Calculated properties

DyZn3 (Pnma) by r²SCAN -> absorption of a small sphere in water (400 to 700 nm) 14 μm²/μm³, absorption of a small sphere in water (700 to 1350 nm) 4.8 μm²/μm³
Sr5Ca2Zn (Pbam) by r²SCAN -> nearest neighbours (Ca–Zn) 3.31 Å, nearest neighbours (Sr–Zn) 3.37 Å, nearest neighbours (Sr–Sr) 4.07 Å
ZnN6O14 (No. 43) by HSE06 -> theoretical least direct gap 3.10 eV, theoretical band gap with spin-orbit coupling 3.10 eV
AcH2F6 (C2/m) by r²SCAN -> mean electron effective mass 26.00 m_e